With transition-state theory on rev-vdW-DF2//r²SCAN+rVV10, we obtain for the etch step (*Si)SiF3 + HCl(g) → *SiH + SiClF3(g) (HCl breaking the last Si-Si back bond; once the site has reacted with 2 F2) on (2×1)-reconstructed Si(100) surface with each dimer atom capped by a single F (1.18 nm² surface cell) (remark: r2SCAN+rVV10 missed its lab check on barriers) a log10 of the rate of passage through the TS in s⁻¹ per free site from the gas-phase reactant at 1 Torr and 25 °C of -21.4, a log10 of the rate of passage through the TS in s⁻¹ per free site from the gas-phase reactant at 1 Torr and 250 °C of -11.0, a log10 of the rate of passage through the TS in s⁻¹ per free site from the gas-phase reactant at 1 Torr and 600 °C of -5.4 and a base-10 logarithm of the first-order rate constant in s⁻¹ for reaction of the adsorbed reactant at 25 °C of -14.3. With transition-state theory on r²SCAN+rVV10, we obtain for the etch step (*O)2SiF2 + CHF3(g) → (*O)SiF3 + *OCHF2 (CHF3 breaking the Si-O back bond) on amorphous SiO2 with 4.1 F per nm² (at the Si that starts bonded to F at 1.56, F at 1.58, O at 1.60 and O at 1.61 Å, whose 1.61 Å bond breaks, 1.45 nm² cell) (remark: this method missed its lab check on barriers; one patch of a glass that a learned potential made; one site of one small amorphous model; the surface is metastable, as it has a lower form) a log10 of the rate of passage through the TS in s⁻¹ per free site from the gas-phase reactant at 1 Torr and 25 °C of -35.5, a log10 of the rate of passage through the TS in s⁻¹ per free site from the gas-phase reactant at 1 Torr and 250 °C of -19.6, a log10 of the rate of passage through the TS in s⁻¹ per free site from the gas-phase reactant at 1 Torr and 600 °C of -10.9, a base-10 logarithm of the first-order rate constant in s⁻¹ for reaction of the adsorbed reactant at 25 °C of -30.8, a base-10 logarithm of the first-order rate constant in s⁻¹ for reaction of the adsorbed reactant at 250 °C of -12.6 and a base-10 logarithm of the first-order rate constant in s⁻¹ for reaction of the adsorbed reactant at 600 °C of -3.0. Calculations on the etch step (*Ge)(*GeF)(*Si)SiF + HF(g) → (*GeF)(*Si)SiF2 + *GeH (HF breaking the Si-Ge back bond) on fluorine-passivated Si0.5Ge0.5(100)-2×1 surface with a single F bonded to every dimer atom (reacting Si initially bonded to F (1.59 Å), Si (2.35 Å), Ge (2.39 Å) and Ge (2.47 Å), breaking the 2.39 Å bond, cell area 1.22 nm²) with transition-state theory on HSE06-D3(BJ)//r²SCAN+rVV10 (remark: r2SCAN+rVV10 missed its lab check on barriers; one random arrangement of the alloy) yield a log10 of the rate of passage through the TS in s⁻¹ per free site from the gas-phase reactant at 1 Torr and 25 °C of -16.6, a log10 of the rate of passage through the TS in s⁻¹ per free site from the gas-phase reactant at 1 Torr and 250 °C of -8.2, a log10 of the rate of passage through the TS in s⁻¹ per free site from the gas-phase reactant at 1 Torr and 600 °C of -3.6, a base-10 logarithm of the first-order rate constant in s⁻¹ for reaction of the adsorbed reactant at 25 °C of -14.0, a base-10 logarithm of the first-order rate constant in s⁻¹ for reaction of the adsorbed reactant at 250 °C of -2.6 and a base-10 logarithm of the first-order rate constant in s⁻¹ for reaction of the adsorbed reactant at 600 °C of 3.4.